Computed values

Task: estimate the r2SCAN result for BaNiAs (P63/mmc).
Answer: magnetic moment 0.06 μB per atom